Calculated properties

Within r²SCAN, a (01-12)-oriented surface of Pb16HgZr15O48 (R3, #146) (remark: may be polar) is found to have a surface energy of 0.88 J m-2.